Calculated properties

monoclinic HfO2 (P21/c), Sc on Hf's site next to Ta on Hf's site, charge 0; r²SCAN (remark: such values missed their lab check); oxygen 1s initial-state core-level shift (CLS) in binding energy with respect to the pristine crystal, for the one atom with the lower value among 2 inequivalent types 3.1 Å from the center of the defect: -0.17 eV; initial-state O 1s core-level shift (CLS, binding-energy scale) from pristine bulk for one atom in the shell 3.1 Å from the defect center, higher in value of the shell's 2 site classes: 0.23 eV; initial-state shift in O 1s core-electron binding energy (ΔCEBE) from its perfect-crystal value, for a single atom 3.3 Å from the defect center: 0.26 eV; initial-state shift in O 1s core-electron binding energy (ΔCEBE) from its perfect-crystal value, for a single atom 3.4 Å from the defect center: -0.24 eV; initial-state shift in O 1s core-electron binding energy (ΔCEBE) from its perfect-crystal value, for a single atom 3.8 Å from the defect center: 0.22 eV; initial-state shift in O 1s core-electron binding energy (ΔCEBE) from its perfect-crystal value, for a single atom 3.9 Å from the defect center: -0.25 eV
baddeleyite (zirconia), pair made of La incorporated on the Zr sublattice and H at an interstitial site, defect charge of -2; r²SCAN (remark: such values missed their lab check); initial-state shift in O 1s core-electron binding energy (ΔCEBE) from its perfect-crystal value, for a single atom 1.9 Å from the defect center: -0.76 eV; initial-state shift in O 1s core-electron binding energy (ΔCEBE) from its perfect-crystal value, for a single atom 2.1 Å from the defect center: -0.66 eV; initial-state shift in O 1s core-electron binding energy (ΔCEBE) from its perfect-crystal value, for a single atom 2.7 Å from the defect center: -0.44 eV; oxygen 1s initial-state core-level shift (CLS) in binding energy with respect to the pristine crystal, for the one atom with the lower value among 2 inequivalent types 2.8 Å from the center of the defect: -0.55 eV; initial-state O 1s core-level shift (CLS, binding-energy scale) from pristine bulk for one atom in the shell 2.8 Å from the defect center, higher in value of the shell's 2 site classes: -0.28 eV; initial-state shift in O 1s core-electron binding energy (ΔCEBE) from its perfect-crystal value, for a single atom 2.9 Å from the defect center: -0.19 eV
HZO (Pc), pair made of Al incorporated on the Hf sublattice and Ta incorporated on the Hf sublattice, defect with net charge 0 in the polar orthorhombic polymorph, (001) planes occupied alternately by hafnium and zirconium; r²SCAN (remark: such values missed their lab check); initial-state shift in O 1s core-electron binding energy (ΔCEBE) from its perfect-crystal value, for a single atom 1.0 Å from the defect center: -0.10 eV; initial-state shift in O 1s core-electron binding energy (ΔCEBE) from its perfect-crystal value, for a single atom 1.6 Å from the defect center: -0.04 eV; oxygen 1s initial-state core-level shift (CLS) in binding energy with respect to the pristine crystal, for the one atom with the lower value among 2 inequivalent types 2.4 Å from the center of the defect: -0.33 eV; initial-state O 1s core-level shift (CLS, binding-energy scale) from pristine bulk for one atom in the shell 2.4 Å from the defect center, higher in value of the shell's 2 site classes: 0.14 eV; initial-state shift in O 1s core-electron binding energy (ΔCEBE) from its perfect-crystal value, for a single atom 2.7 Å from the defect center: -0.20 eV; initial-state shift in O 1s core-electron binding energy (ΔCEBE) from its perfect-crystal value, for a single atom 2.8 Å from the defect center: -0.15 eV